Q: What does r2SCAN on HSE06 geometries give for Sc on Al's site next to a vacancy of Al in wurtzite AlN [P63mc] (charge 0, spin 3/2, about Cs symmetry, nucleus: N with 3 Al at 1.88 to 1.91 Å, 3.5 Å from the atom with the most spin) (remark: in a test radical the isotropic part was over 25% off the all-electron value)?
A: The isotropic part of the nitrogen-14 hyperfine tensor is 16.3 MHz and the nitrogen-14 anisotropic hyperfine parameter (A∥ − a)/2 is 10.8 MHz.

Task: estimate the r2SCAN on HSE06 geometries result for B on N's site in BN [F-43m] (charge +1, spin 1/2, about Cs symmetry, nucleus: N with 4 B at 1.54 to 1.59 Å, 2.39 Å from the atom with the most spin) (remark: the ground state is unsure; in a test radical the isotropic part was over 25% off the all-electron value).
Answer: isotropic part of the nitrogen-14 hyperfine tensor 9.98 MHz and nitrogen-14 anisotropic hyperfine parameter (A∥ − a)/2 3.20 MHz

Task: estimate the r2SCAN on HSE06 geometries result for a Nb substitutional on Ga (Nb_Ga) in GaN (charge +1, spin 1/2, about C1 symmetry, nucleus: N with 3 Ga at 1.97 to 1.98 Å and 1 Nb at 2.05 Å, 2.05 Å from the atom with the most spin) (remark: in a test radical the isotropic part was over 25% off the all-electron value).
Answer: isotropic part of the nitrogen-14 hyperfine tensor -0.62 MHz and nitrogen-14 anisotropic hyperfine parameter (A∥ − a)/2 1.65 MHz

Q: What does PBEsol on HSE06 geometries give for the C-N pair (C_N–N_O) in Si2N2O [Cmc2_1, No. 36] (charge -1, spin 1/2, about C1 symmetry, nucleus: N with 3 Si at 1.72 to 1.73 Å, 2.87 Å from the atom with the most spin)?
A: The isotropic part of the nitrogen-14 hyperfine tensor is 5.04 MHz, the nitrogen-14 anisotropic hyperfine parameter (A∥ − a)/2 is 1.15 MHz, the e²Qq/h (¹⁴N) is -2.07 MHz and the net spin within the atom's Voronoi cell is 0.022 electrons.

Q: What does DD-PBE0 on HSE06 geometries give for an Ag substitutional on Si (Ag_Si) in beta-Si3N4 (charge -1, spin 1, about Cs symmetry, nucleus: N with 2 Si at 1.69 Å and 1 Ag at 2.03 Å, 2.03 Å from the atom with the most spin)?
A: The isotropic part of the nitrogen-14 hyperfine tensor is 24.0 MHz, the nitrogen-14 anisotropic hyperfine parameter (A∥ − a)/2 is 7.33 MHz, the e²Qq/h (¹⁴N) is -2.61 MHz and the net spin within the atom's Voronoi cell is 0.359 electrons.

Q: What does DD-PBE0 on HSE06 geometries give for the N-Si pair (N_O–Si_Hf) in hafnon (HfSiO4) (charge 0, spin 1/2, about Cs symmetry, nucleus: N with 2 Si at 1.78 to 1.93 Å and 1 Hf at 2.41 Å, part of the defect and with the most spin)?
A: The isotropic part of the nitrogen-14 hyperfine tensor is 33.5 MHz, the nitrogen-14 anisotropic hyperfine parameter (A∥ − a)/2 is 40.7 MHz, the e²Qq/h (¹⁴N) is 4.88 MHz and the net spin within the atom's Voronoi cell is 0.898 electrons.